Simulation summary

freestanding Hf$_{0.5}$Zr$_{0.5}$O$_{2}$ membrane with (001) faces and 6 cation layers, derived from the monoclinic P21/c polymorph, Hf and Zr in alternate planes, 2×1 cell, bare, doped with 1 La for Hf and 1 interstitial H per 53 Å² cell, dopants in the middle layers by r2SCAN+rVV10 (remark: not checked against measurements) => mean effective co-ordination number of lanthanum 6.9, mean La–ligand bond length 2.408 angstrom, avg. La partial charge (Bader) 2.15 e, minimum La–H distance 2.77 angstrom, mean Δ(bond vector) far from dopants 0.07 angstrom
6-cation-layer rutile (P42/mnm) TiO$_{2}$(110) slab in vacuum, 2×1 cell, bare, doped with 2 La for Ti and 1 O vacancy per 38 Å² cell, dopants in the middle layers by r2SCAN+rVV10 (remark: not checked against measurements) => mean effective co-ordination number of lanthanum 7.05, mean La–ligand bond length 2.449 angstrom, avg. La partial charge (Bader) 2.19 e, smallest lanthanum–lanthanum spacing 3.82 angstrom, d$_{min}$(La–V_O) 3.25 angstrom, mean Δ(bond vector) far from dopants 0.04 angstrom